crystal	case	functional	remark	result
amorphous phase of InGaZnO₄ (270 K/ps quench)	O atom (bonded to 2 In and 1 Ga; 3.04 Å from the defect) at interstitial H (charge +1; as a hydroxyl; nearest metals In at 2.6 Å, In at 2.7 Å, In at 2.8 Å, Ga at 2.8 Å and Zn at 2.9 Å)	HSE06 on r2SCAN geometries	such values missed their lab check; a learned potential made the glass; includes a lasting rearrangement of the glass	electric quadrupole coupling constant C_Q of the O-17 nucleus 5.29 MHz
atomic H adsorbed on amorphous SiO2 with 4.1 Si-CH3 per nm²	coverage 0.69 per nm², reacted: CH4 (with CH3 from the surface, unbound)	RPBE-D3//r2SCAN+rVV10	not checked against measurements; one small patch, and a learned potential made the glass; other products may be lower	reactive adsorption energy E_ads vs. gas-phase adsorbate (more negative = stronger binding) -0.89 eV